First-principles data

crystal  space group  functional  electronic density of states near the Fermi level (within about 0.2 eV) [states/eV per atom]  spin polarisation near the Fermi level [%]  elastic constant C11 [GPa]  elastic constant C12 [GPa]  elastic constant C13 [GPa]  elastic constant C33 [GPa]
ordered ReS0.5Se0.5Te  R3m, No. 160  rVV10  0.913  29.23  49.59  50.80  28.24  53.57